DFT results

Compound & Case & Theory & Remark & Ground-state Bader charge of Mo [e] & Atoms-in-molecules (AIM) charge on Mo with the core vacancy present and its charge counted [e] \\
\hline
bare Mo(110) & surface Mo atom (bonded to H and 10 Mo, and to C of the adsorbate; level with the adsorbate-free surface's top heavy atom; one of 2 alike) beside reacted SiMe2(NMe2)2 (split into C5H15N2Si (on Mo) and CH3 (on Mo)), coverage 0.89 per nm² & r2SCAN on r2SCAN+rVV10 geometries & other products may be lower & 0.12 & -0.32 \\